According to DFT-HSE06, the Nb–La complex (NbHf–LaHf) in m-hafnia (charge +1, spin 1/2, about C1 symmetry, nucleus: O with 1 O at 2.09 Å and 4 Hf at 2.20 to 2.50 Å, with the most spin) has a ¹⁷O hyperfine coupling (A_xx + A_yy + A_zz)/3 of -74.6 MHz, an axial component of the ¹⁷O hyperfine tensor, (A∥ − A_iso)/2 of -77.3 MHz, a ¹⁷O nuclear quadrupole coupling e²Qq/h of -7.34 MHz, an asymmetry of the EFG tensor of 0.05, a Voronoi spin population of the atom of 0.474 electrons and an integrated s spin density inside the atomic PAW sphere of 0.012 electrons.